Formula; Space group; Functional; Theoretical least direct gap [eV]
TlTi5Se8; C2/m, No. 12; HSE06; 0.61